DFT results

With PBEsol ΔSCF on r²SCAN+rVV10 geometries, we obtain for a surface Si atom (bonded to 3 Si, and to C of the adsorbate; 2.0 Å below the adsorbate-free surface's top heavy atom) beside reacted GaMe3 (split into C2H6BrGa (with Br from the slab, with no bond to the surface) and CH3 (on Si)) on Si(100)-(2×1):Br with Br–Si–Si–Br dimers (0.85 nm⁻² coverage) (remark: its lab check passed, but had no case like this; other products may be lower) a Si 2p3/2 BE (vs. E$_{vac}$ of the adsorbate-free surface, one-point calibration to experiment) of 104.90 eV and a Si 2p3/2 chemical shift referenced to the substrate's own Si 2p3/2 line of 0.14 eV.